DFT results

Compound; Space group; System; Theory; Remark; Result
MgS; F-43m; partner: Mg(0001); r2SCAN+rVV10; -; "work of adhesion to Mg(0001) by r2SCAN+rVV10 0.58 J/m²; wetting ratio with Mg(0001) by r2SCAN+rVV10 0.412; energy of the interface with Mg(0001) by r2SCAN+rVV10 0.90 J/m²"
Fm-3m Mg2Si(110) on F-43m CdTe(110); -; -; r2SCAN+rVV10; -; "work of separation 1.23 J/m²; shortest distance across 2.60 Å; interface dipole -0.328 eV"
MgPd(110)/cubic CdS(110); -; -; r2SCAN+rVV10; -; "shortest distance across 2.48 Å; interface dipole -0.375 eV"
BeP2(11-1) covered by Fe(110); -; -; r2SCAN+rVV10 with HSE06 band edges; this method failed a lab check: a barrier's change between two metals on one substrate; "electron barrier 0.953 eV; hole barrier 0.595 eV"
P-6m2 WN(10-12) on P-4m2 CdZnTe2(001) [zincblende (100)], fit 3; -; -; r2SCAN+rVV10; this method failed a lab check: work of separation; work of separation 1.77 J/m²
BeTe(110)/Sr3Ti2O7(001) heterointerface, lattice match 2; -; -; r2SCAN+rVV10 with HSE06 band edges; -; "valence offset (film less substrate) -0.391 eV; conduction offset (film less substrate) -1.46 eV"
ScZrN2; P4/mmm; -; r2SCAN; -; "density 5.83 g/cm³; energy above competing phases -7 meV/atom; cohesive energy 6.93 eV/atom; states at Fermi level 0.21 per eV per atom"
ZrSe2(0001)/CuInS2(101); -; -; r2SCAN+rVV10; -; "work of separation 0.222 J/m²; shortest distance across 2.46 Å; interface dipole 0.0216 eV"
CuAlS2(101)/SnO2(100) heterointerface; -; -; r2SCAN+rVV10 with HSE06 band edges; -; "valence offset (film less substrate) 2.20 eV; conduction offset (film less substrate) 2.48 eV"
InP(110)/ZnTe(110); -; -; r2SCAN+rVV10; -; "work of separation 1.25 J/m²; shortest distance across 2.33 Å; interface dipole -0.0463 eV"
NiTe2(0001)/YTaO4(010); -; -; r2SCAN+rVV10; this method failed a lab check: work of separation; work of separation 0.366 J/m²
PtSe2(0001)/Ca3AsN(110); -; -; r2SCAN+rVV10; this method failed a lab check: work of separation; work of separation 0.823 J/m²
In(101) contact to SnS monolayer; -; -; r2SCAN+rVV10; -; "unrelaxed work of separation 0.500 J/m²; spacing 3.15 Å; work function of the contact 3.93 eV; change of vacuum level on adding the sheet -0.0863 eV"
Im-3m Li(111) on Fddd RuGa2(010); -; -; r2SCAN+rVV10; this method failed a lab check: work of separation; work of separation 2.57 J/m²
rhombohedral InSe(0001)/PbS(111) heterointerface; -; -; r2SCAN+rVV10 with HSE06 band edges; -; "valence offset (film less substrate) -1.17 eV; conduction offset (film less substrate) -0.487 eV"
TiN(100)/SrSnO3(010); -; -; r2SCAN+rVV10; -; "shortest distance across 2.13 Å; interface dipole -0.204 eV"
Cu(111)/NaLuS2(0001); -; -; r2SCAN+rVV10; this method failed a lab check: work of separation; work of separation 0.453 J/m²
TiPtGe(110)/Y3Al5O12(110); -; -; r2SCAN+rVV10; -; shortest distance across 1.78 Å
(10-12)-oriented Nb2CP MAX phase surface; -; -; PBEsol; -; surface energy 2.4 J/m2
SrAs(10-10)/Mg3P2(110); -; -; r2SCAN+rVV10; -; "work of separation 1.12 J/m²; shortest distance across 2.70 Å; interface dipole -1.21 eV"
SiS2(110) covered by Nb3B4(001); -; -; r2SCAN+rVV10 with HSE06 band edges; this method failed a lab check: a barrier's change between two metals on one substrate; "electron barrier 2.05 eV; hole barrier 1.83 eV"
SrZn2As2(0001)/KPrS2(0001) heterointerface; -; -; r2SCAN+rVV10 with HSE06 band edges; 4f levels left out; "valence offset (film less substrate) 0.0515 eV; conduction offset (film less substrate) -1.94 eV"
LaBO3(011) covered by Ag(111); -; -; r2SCAN+rVV10 with HSE06 band edges; this method failed a lab check: a barrier's change between two metals on one substrate; "electron barrier 3.84 eV; hole barrier 2.90 eV"
P-4m2 Si3Ge(110) [diamond structure (100)] on I-4 Cu2ZnSnS4(001), fit 3; -; -; r2SCAN+rVV10 with HSE06 band edges; -; "valence offset (film less substrate) 0.618 eV; conduction offset (film less substrate) 0.113 eV"
VSi2 on AlSb(001); -; -; r2SCAN; -; interface energy 1.79 J/m²
SiGe(110)/SiC(110) [F-43m] heterointerface; -; -; r2SCAN+rVV10 with HSE06 band edges; -; "valence offset (film less substrate) 1.77 eV; conduction offset (film less substrate) 0.554 eV"
InSe(0001) [P-6m2]/GeS(001); -; -; r2SCAN+rVV10; -; "work of separation 0.197 J/m²; shortest distance across 3.30 Å; interface dipole 0.0114 eV"
LaOF(100)/tetragonal BaTiO3(100) heterointerface, lattice match 3; -; -; r2SCAN+rVV10 with HSE06 band edges; -; "valence offset (film less substrate) -0.145 eV; conduction offset (film less substrate) 2.96 eV"
I4/mmm In(110) on P6/mmm NbAu2(10-11); -; -; r2SCAN+rVV10; -; "work of separation 2.20 J/m²; shortest distance across 2.71 Å; contact potential -0.663 eV"
Au on ZnSe(110); -; -; r2SCAN; -; interface energy 0.911 J/m²
Cmcm YGe(001) on P-3m1 CaMg2Sb2(0001); -; -; r2SCAN+rVV10; this method failed a lab check: work of separation; work of separation 1.14 J/m²
YB2(11-20)/ZnSnP2(110); -; -; r2SCAN+rVV10; this method failed a lab check: work of separation; work of separation 2.18 J/m²